{"formula": "Ag2HgSiTeSe3(010) surface", "sg": "Cm", "xc": "r²SCAN+rVV10", "remark": "on (010), S next to Ag and Hg, H to Se", "dissociative adsorption energy of H2S (adjacent fragments) with the functional used in this run [eV]": -0.71}